{"formula": "intermetallic Sc4NiPd", "sg": "F-43m", "xc": "r²SCAN", "mean Bader effective charge QB of Sc [e]": 1.24, "mean Bader effective charge QB of Ni [e]": -2.52, "mean Bader effective charge QB of Pd [e]": -1.97}
{"formula": "NaTl2F3", "sg": "Immm", "xc": "HSE06", "theoretical minimum direct energy gap [eV]": 2.53, "theoretical Eg (with SOC) [eV]": 2.35, "theoretical SOC-corrected minimum direct gap [eV]": 2.35}